DFT results

crystal, space group, theory, average net Bader charge per Ca atom [e], average net Bader charge per Mg atom [e], average net Bader charge per Au atom [e]
Ca₂MgAu₇, No. 115, r2SCAN meta-GGA, 1.48, 1.61, -0.65